Calculated properties

Compound & Symmetry & Theory & Volume [Å³ per atom] \\
\hline
Mg2InAsTe2 & Cmc21 & r²SCAN+rVV10 & 31.6 \\
Ca7PtGe16O40 & Pm & r²SCANh & 10.8 \\